Simulation summary

vdW-DF2 predicts that TiI4 adsorbed on bare W(110) (coverage 0.88 per nm², intact) (remark: partly dissociated, with a bond stretched by over 18%; at best metastable, as a reacted form is lower in r2SCAN+rVV10) has a shortest adsorbate–surface Ti–W distance of 2.65 Å.